{"compound": "solid Sn(C6H12NS2)2(C4H9)2 (C6H12NS2 has SMILES CCCCN(C)C(=S)[S-], C4H9 has SMILES [CH2-]CCC)", "system": "molecular crystal, space group C2/c, 2 formula units per primitive cell", "method": "rev-vdW-DF2", "remark": "this method missed its lab check on differences between like compounds; melting and decomposition are ignored; this method overstates metal-organics' vapor pressures, on average over tenfold; this functional's sublimation energies depend on the pseudopotentials", "decadic logarithm of the saturation pressure p_sat in Pa at 25 °C": -12.8, "decadic logarithm of the saturation pressure p_sat in Pa at 225 °C": 0.6, "decadic logarithm of the saturation pressure p_sat in Pa at 275 °C": 2.4, "decadic logarithm of the saturation pressure p_sat in Pa at 325 °C": 3.9, "sublimation point at 1 Torr [K]": 539}
{"compound": "Al2MgO4 spinel", "space_group": "#227", "system": "lanthanum substituting for aluminum", "method": "DD-RSH-CAM", "remark": "less sure for a partly filled d or f shell; the host's gap may be too wide; the carriers may be the host's own", "(1+/0) thermodynamic transition level above the valence band edge [eV]": 1.87, "(1+/0) thermodynamic transition level below the conduction band edge [eV]": 7.37}
{"compound": "bare (111) face of rhodium", "system": "aniline adsorbed, 0.99 nm² periodic slab, gas held at 10 Pa", "method": "transition-state theory on rev-vdW-DF2//r2SCAN+rVV10", "remark": "this method missed its lab check on desorption; its electronic state is in doubt; r2SCAN+rVV10's magnetism here may be an artefact", "log10(θ) at adsorption-desorption equilibrium for the intact molecule, 250 °C, reactions ignored": 0.0}
{"compound": "gaseous Ni(vtms)(CO)2⁻", "system": "doublet, anion of: dicarbonyl(vinyltrimethylsilane)nickel", "method": "ωB97X-D3(BJ)", "zero-point energy E_ZP [eV]": 4.629}
{"compound": "(10-14) facet of MgCl2", "system": "reaction Mg(DME)* + 2 Cl* → Mg vacancy + MgCl2(DME)(g) (DME = 1,2-dimethoxyethane) at a top Mg atom (originally bonded to 5 Cl), periodic surface cell, 1.56 nm² in area", "method": "r2SCAN+rVV10", "remark": "not checked against measurements", "desorption energy of the etching product [eV]": 2.84}
{"compound": "amorphous 3:1:1 indium-gallium-zinc oxide", "system": "O atom (bonded to 3 In and 1 Zn; 3.44 Å from the defect) at an O vacancy holding one H (charge -1; as H on metal; the missing O was bonded to 2 In and 1 Zn; nearest metals Ga at 1.1 Å, Zn at 1.8 Å, Zn at 2.0 Å, In at 3.3 Å and Zn at 3.4 Å)", "method": "HSE06 on r2SCAN geometries", "remark": "such values missed their lab check; a learned potential made the glass; it may ionize in a larger cell; metals trap two of the electrons, and in HSE06 such forms are almost never as stable as charge +1", "nuclear quadrupole coupling constant C_Q of ¹⁷O [MHz]": -1.93}
{"compound": "freestanding (11-20)-oriented α-Al2O3 (corundum structure, R-3c) film 6 cation layers thick", "system": "hkl in the 4.8 × 4.8 × 13.0 Å cell setting, 2 NH3/36 Å² adsorbed on each face", "method": "one-shot HSE06 on r2SCAN+rVV10 orbitals and geometries", "remark": "this method missed its lab check; sensitive to the arrangement of H; the k-mesh can miss a band edge", "ionisation energy I from bulk E_v (mean of top and bottom faces) [eV]": 6.33}
{"compound": "4H-SiC/SiO2 heterostructure formed on the polar faces (model no. 2)", "system": "C atom (bonded to 4 Si at 1.74 to 1.84 Å; 2.2 Å from the defect's centre; 1.8 Å into the 4H-SiC from the interface at the Si face (0001) of 4H-SiC) at a C dangling bond (backed by three Si, a C adatom over a second-layer C) (charge 0; spin moment 1 μB; 0.4 Å into the amorphous SiO2 from the interface at the Si face (0001) of 4H-SiC) in a stack", "method": "PBEsol ΔSCF on HSE06 geometries", "remark": "atoms' shifts narrowly missed their lab check; one small model of the interface", "C 1s ΔBE (initial-state part, ref. mean BE inside 4H-SiC without the defect) [eV]": -1.05, "C 1s binding energy shift due to final-state effects, relative to the average inside the 4H-SiC with the defect absent [eV]": 0.09}
{"compound": "gas-phase electron-impact dissociative ionization e + SiCl2(AsH3) → SiCl(AsH3)⁺ + Cl + 2e", "method": "B2GP-PLYP-D3(BJ)//ωB97X-D3(BJ)", "remark": "not checked against measurements", "thermodynamic threshold (T = 0 K) [eV]": 10.69}
{"compound": "gaseous SiCl2(OtBu)", "system": "name: (tert-butoxo)dichlorosilicon", "method": "ωB97M-V without VV10//ωB97X-D3(BJ)", "remark": "not checked against measurements", "average static electronic dipole polarizability [Å³]": 16.2}
{"compound": "dissociative electron attachment to gas-phase CHClI2 yielding CHI2⁻ + Cl", "method": "B2GP-PLYP-D3(BJ)//ωB97X-D3(BJ)", "remark": "not checked against measurements", "thermodynamic threshold (T = 0 K) [eV]": 1.23}
{"compound": "SiH3(NMe2) adsorbed on amorphous Si3N4 with 4.3 NH2 and 4.3 NH per nm²", "system": "molecularly adsorbed at 0.86 per nm²", "method": "RPBE-D3//r2SCAN+rVV10", "remark": "not checked against measurements; one small patch, and a learned potential made the glass; the surface is metastable, as it has a lower form", "adsorption energy, negative when adsorption is favourable [eV]": -0.61}